Calculated properties

Task: estimate the r2SCAN on HSE06 geometries result for a Tc-for-Al substitution in alpha-Al2O3 (charge +3, spin 1/2, about C1 symmetry, nucleus: Al with 6 O at 1.81 to 2.08 Å, 3.61 Å from the atom with the most spin).
Answer: ²⁷Al C_Q 4.43 MHz and integrated spin magnetization in the atom's Voronoi volume 0.005 electrons

Task: estimate the RPBE//r2SCAN+rVV10 result for the reaction O-Ga(NMe2)2* + H2O → O-Ga(NMe2)(OH)* + HNMe2 (co-reactant's ligand exchange; following O-H* + Ga(NMe2)3 → O-Ga(NMe2)2* + HNMe2; the grafted Ga is bonded to one O and one OH of the surface) on hydroxylated rutile SnO2(110) with terminal OH at 4.7 nm⁻² and bridging OH at 4.7 nm⁻² (surface supercell of 1.29 nm²) (remark: not checked against measurements; a structure isn't fully relaxed; charge probably enters the slab's conduction band, so it's sensitive to the k-mesh and method; other bonds change too; sensitive to the slab's thickness; the reference surface relaxed to a lower form; the starting surface has a lower form; the surface rearranged as it relaxed).
Answer: ΔE_ads before reaction (negative if bound) 0.18 eV